Calculated properties

Calculations on BaSrRhH5 (Imm2) with DFT-LDA (remark: doubtful: it includes the strain energy of another functional's geometry) yield an energy of mixing from Sr2RhH5 and Ba2RhH5 in the I4mm structure of 10.36 meV/atom.